MgB2C4 (C2/c) by r2SCAN -> net spin moment 0.00 μB per atom